Si (Fd3̄m), gold replacing silicon at the Shockley partial of 90° character, Burgers vector 1/6⟨112⟩, line along ⟨110⟩, glide plane (111), core structure: glide set, with the single-period reconstruction, one defect per 15.4 Å of line by dielectric-dependent r²SCAN hybrid on r²SCAN geometries (remark: the same calculation in r2SCAN missed its lab check; may be wrong, to judge by measurements) → defect–dislocation interaction energy at defect charge q = 0, with attraction counted as positive 1.52 eV
SiC (F4̄3m), Si-site Ga at the Si core of the 90° Lomer dislocation, Burgers vector 1/2⟨110⟩, line along ⟨110⟩, glide plane (001), core structure: 5/7 ring, one defect per 12.3 Å of line by r2SCAN (remark: this method missed its lab check in Si; the crystal between the cell's cores is strongly sheared) → defect–dislocation interaction energy at defect charge q = -1, with attraction counted as positive 0.74 eV, defect–dislocation interaction energy at defect charge q = 0, with attraction counted as positive 0.92 eV
InP (F4̄3m), substitutional Ni on the In site at the P core of the Lomer edge dislocation, Burgers vector 1/2⟨110⟩, line along ⟨110⟩, glide plane (001), core structure: 5/7 ring, one defect per 16.7 Å of line by dielectric-dependent r²SCAN hybrid on r²SCAN geometries (remark: the same calculation in r2SCAN missed its lab check in Si; includes the potential of a charged line, which depends on the cell; the crystal between the cell's cores is strongly sheared) → defect–dislocation interaction energy at defect charge q = -1, with attraction counted as positive 0.83 eV
GaAs (F4̄3m), P_Ga substitutional defect at a 30° Shockley partial with As core, Burgers vector 1/6⟨112⟩, line along ⟨110⟩, glide plane (111), core structure: glide set, with its core atoms paired along the line, one defect per 16.0 Å of line by r2SCAN (remark: this method missed its lab check in Si) → defect–dislocation binding energy at EF = EV + 0.1 eV, positive for attraction 0.12 eV, defect–dislocation binding energy at EF = EV + 0.65 eV, positive for attraction 1.13 eV